Computed values

| Compound | System | Functional | Remark | pre-reaction adsorption energy (negative = energetically favorable) [eV] | Overall reaction energy at the most favourable site found (isolated reactants → isolated products) [eV] |
|---|---|---|---|---|---|
| (101) surface of α-cristobalite SiO2 with 4.9 Q³ silanols per nm² | reaction Ta-O-H* + GaMe3 → Ta-O-GaMe2* + CH4 (next cycle's ligand exchange; following O-H* + TaCl5 → O-TaCl4* + HCl and then O-TaCl4* + H2O → O-TaCl3(OH)* + HCl and then O-TaCl3(OH)* + H2O → O-TaCl2(OH)2* + HCl and then O-TaCl2(OH)2* + H2O → O-TaCl(OH)3* + HCl and then O-TaCl(OH)3* + H2O → O-Ta(OH)4* + HCl; the grafted Ta is bonded to one O and one OH of the surface), in-plane supercell area of 1.63 nm² | rev-vdW-DF2//r²SCAN+rVV10 | not checked against measurements | -0.86 | -1.81 |